Simulation summary

ordered GaP0.8Sb0.2 (Cm, monoclinic), substitutional cadmium on the gallium site (site 3 of 5), substitution level 1/15
functional: r2SCAN+rVV10
substitution energy: 1.00 eV

Sr2GeAs2 (P21/c)
functional: r2SCAN meta-GGA
hole mass (harmonic mean over directions): 0.973 m_e
median energy of the optical transitions: 3.293 eV

stannite Cu2CdSnS4 (I-42m, tetragonal), substitutional strontium on the cadmium site, substitution level 1/4
functional: DFT-LDA
calculated widest gap near the Fermi level: 0.326 eV
calculated gap between filled and empty levels: 0.000 eV
lab value: undoped Cu2CdSnS4 (tetragonal, I-42m): band gap = 1.38 eV

Si2CGe (C2), (100) surface, 6.9 Å film
functional: r2SCAN meta-GGA
mean distance to the nearest neighbour: 1.968 Å
distance between the film's outermost nuclei: 6.251 Å
shortest distance between two atoms: 1.792 Å

TaW6(10-10) (R-3, rhombohedral), 10.3 Å thin film
functional: HSE06 hybrid DFT
calculated band gap: 0.00 eV

Hf5Ga (Cmmm)
functional: DFT (PBEsol)
calculated band gap: 0.00 eV

CoAl3 (P4_2/mnm, tetragonal)
functional: OFR2
calculated band gap: 0.00 eV

ordered YSc2.5In0.5N4 (P4/mmm, tetragonal), neutral missing nitrogen atom (next to 2 In, 2 Sc and 2 Y), 32-atom supercell, elemental reference states
functional: DFT (PBEsol)
formation energy: 1.88 eV

B4PAs2Sb(0 1 0) (Cm, monoclinic), 5.1 Å thin film
functional: HISS+SOC
calculated smallest direct gap: 0.280 eV

Ba2NiB2O6 (C2/m)
functional: N12-SX
magnetic moment: 0.18 μB/atom

Ca2Ge3O8(1 1 0) (C2/m, monoclinic), 5.1 Å thin film
functional: DFT-LDA
calculated band gap: 3.15 eV

Ir2NiO6(0 0 1) (P4_2/mnm, tetragonal), 13.9 Å thin film
functional: HSE06 hybrid DFT
largest spin moment on one atom: 1.708 μB

Pt4Ag (R-3m)
functional: DFT (PBEsol)
volume: 15.3 Å³/atom

BaRhCu2 (R-3m), (11-20) surface, 6.4 Å film
functional: PET-OMAD-S (machine-learned potential)
surface energy: 1.13 J/m2

CaCu2SiS4 (I-42m), Pd substituting for Cu, 1 in 8
functional: r2SCAN meta-GGA
lattice constant a: 5.990 Å
lattice constant c: 8.693 Å
mean distance from the doped site to its 4 nearest neighbours: 2.424 Å
change in volume per atom: -0.315 %

BaCu2InSe2S2 (Fmm2, orthorhombic)
functional: r2SCAN meta-GGA
formation energy: -0.89 eV/atom

Mg2Th (Fd-3m), neutral Th-on-Mg antisite, 24-atom cell
functional: r2SCAN+SOC
density of states within about 0.4 eV of the Fermi level: 0.935 states/eV per atom

Sc3PTe (P-1), neutral Sc vacancy (site 3 of 3), 30-atom cell, from the pure elements
functional: r2SCAN+D3(BJ)
formation energy: 1.50 eV

YNbN2O (Ima2)
functional: DFT (PBEsol)
bulk modulus: 200 GPa

Nb10LiGa7 (Cm, monoclinic), small pair separation
functional: HSE06 hybrid DFT
density of states within about 0.4 eV of the Fermi level: 0.398 states/eV per atom

ordered Mg0.5Zn0.5HfPt2 (R-3m, rhombohedral)
functional: r2SCAN meta-GGA
formation energy: -0.99 eV/atom

PdAu2Cu4Sn5 (P3m1, trigonal), neutral palladium antisite on the tin site (site 5 of 5), 36-atom supercell
functional: r2SCAN meta-GGA
density of states within about 0.4 eV of the Fermi level: 0.391 states/eV per atom

LiVTiSe4(0 1 0) (Cm, monoclinic), 3.5 Å thin film
functional: HSE06 hybrid DFT
largest spin moment on one atom: 1.556 μB

TaCo4Ga3(1 0 0) (I4/mmm, tetragonal), 6.1 Å thin film
functional: r2SCAN+rVV10
work function: 4.68 eV

ilmenite CdSnO3 (R-3), Lu substituting for Sn, 1 in 8
functional: PET-OMat-S (machine-learned potential)
substitution energy: -3.58 eV

Pd8Al(0 0 1) (I4/mmm, tetragonal), 5.8 Å thin film
functional: HSE06 hybrid DFT
remark: doubtful: it includes the strain energy of another functional's geometry
surface energy: 1.53 J/m2

TeAsCl (P3m1, trigonal), 2D sheet, 1 ML
functional: rVV10
remark: doubtful
ionization potential: 5.57 eV

MgCu2SiS4 (Pmn2_1, orthorhombic), substitutional antimony on the magnesium site, substitution level 1/4
functional: DFT (PBEsol)
net spin moment of the cell: 1 μB
largest spin moment on one atom: 0.299 μB

WO2Cl2 (Cc, monoclinic), 2D sheet, 1 ML
functional: r2SCAN+rVV10
cleavage energy: 0.18 J/m2

Sc5AuAl4 (P4/mmm), (110) surface, 7.1 Å film
functional: HSEsol
remark: doubtful: it includes the strain energy of another functional's geometry
surface energy: 1.49 J/m2

Rb2RhCo2S4 (Fmmm, orthorhombic), substitutional iridium on the cobalt site, substitution level 1/8
functional: r2SCAN+rVV10
net spin moment of the cell: 12 μB
largest spin moment on one atom: 1.253 μB

MgZn2Te3 (Cc), (010) surface, 6.6 Å film
functional: DFT-LDA
electron affinity: 3.56 eV